Calculated properties

With MACE-MPA-0 (machine-learned potential), we obtain for Al₂CoRu in P4/mmm a volume per atom of 12.7 Å³ per atom.
Calculations on Ti₂ZrSr₃O₉ in P4/mmm ((110) in-plane biaxial strain of +2%) with MACE-MPA-0 (machine-learned potential) yield a volume per atom of 13.5 Å³ per atom.
Calculations on Al2InGaO6 in R3 with PBE yield a conduction-band effective mass of 0.29 m_e.
With mBJ, we obtain for ZnPbTe₂ in I4/mcm (4 GPa) a theoretical band gap of 0.22 eV.
With PBE, we obtain for Zr₂NbCN₂ in I4mm an E_form of -1.27 eV per atom.
Calculations on BiRb₆As in P4/mmm (4.5 GPa) with PBE+D3(BJ) (remark: doubtful) yield a hole conductivity effective mass (directional harmonic mean) of 0.795 m_e.
With PBE, we obtain for BaCaRu2O6 in P4/mmm (remark: doubtful) a DOS within ~0.2 eV of EF of 0.462 states/eV per atom and a largest atomic spin magnetic moment of 1.280 Bohr magnetons.
With r2SCAN+rVV10, we obtain for Bi₂Hg in P2₁/c (using the RhBi₂ cell parameters) a DOS within ~0.4 eV of EF of 0.449 states/eV per atom.
With PBEsol, we obtain for Nb₃CO₂ in P-3m1 a density of 8.083 g cm⁻³, an average nearest-neighbor distance ⟨dNN⟩ of 2.195 angstrom, a lattice parameter along the a axis of 3.047 angstrom, a c lattice constant of 8.248 angstrom and a ⟨dNN⟩ (O site, 6-fold coordination) of 2.299 angstrom.
With LDA, we obtain for Ga₂TeSe in R3m a volume per atom of 26.1 Å³ per atom.
With PBE, we obtain for Ti3Pt2CuAl6 in Imm2 (+2% biaxial strain in the (010) plane) a DOS within ~0.4 eV of EF of 0.526 states/eV per atom.
With PET-OMat-S (machine-learned potential), we obtain for AgTi in P4/nmm a lowest zone-center optical phonon frequency (negative if imaginary) of 129.7 1/cm.
Calculations on Zn₂CdTe₃ in P3m1 (uniaxially strained by +2% along [1-100]) with r²SCAN yield a lowest zone-center optical phonon frequency (negative if imaginary) of 31.29 1/cm.
As measured, SrCl2 (Fm-3m) has a refractive index of 1.65 (at 589 nm). As measured, SrCl2 (fluorite, Fm-3m) has an electronic permittivity of 2.72. With r²SCAN, we obtain for strontium chloride (SrCl₂) in Pnnm a mean clamped-ion dielectric constant of 2.499 and a mean long-wavelength refractive index of 1.581.
Calculations on Ruddlesden-Popper Ba2PbO4 in I4/mmm (at 15 GPa) with PBE yield a lowest zone-center optical phonon frequency (negative if imaginary) of 97.66 1/cm.
Calculations on CdSnSe2 in R-3m (on the lattice of PbSnSe2) with PBE yield a lowest zone-center optical phonon frequency (negative if imaginary) of -60.96 1/cm.
Calculations on Al₃Rh in Pm-3m with PBEsol (remark: without LO-TO splitting) yield a top zone-centre optical mode of 367 1/cm.
Calculations on Cd4SSeTe2 in R3m (+3% biaxial strain in the (0001) plane) with PET-OMat-S+D3(BJ) (machine-learned potential) yield a strain energy per atom of 12.42 meV atom⁻¹ and a mean in-plane stress (negative in compression) of 2.114 GPa.
Calculations on Pt₆GeSi₂ in P31m ((0001) plane strained biaxially by +2.25%, remaining dimensions unchanged) with PET-MAD-S 1.6 (machine-learned potential) yield a strain energy per atom of 14.66 meV atom⁻¹ and a mean in-plane stress (negative in compression) of 6.290 GPa.
With PBEsol, we obtain for TiLaSi₂ in Pmn2₁ ((001) in-plane biaxial strain of -0.5%) a volume per atom of 19.5 Å³ per atom.
With WC, we obtain for NbNi9In2 in P4/mmm (remark: doubtful) a DOS within ~0.4 eV of EF of 0.569 states/eV per atom.
With PBE+U, we obtain for TaCr₃RbO₉ in Pmn2₁ a volume per atom of 12.9 Å³ per atom.
Calculations on tantalum disulfide (TaS₂) in P6₃/mmc (using the TaSe₂ cell parameters) with LDA yield a DOS within ~0.2 eV of EF of 0.802 states/eV per atom.
With PBEsol, we obtain for arsenopyrite (iron arsenic sulfide) (shear strain of +2.25% between the [100] and [010] directions) (remark: doubtful) a hole conductivity effective mass (directional harmonic mean) of 1.513 m_e.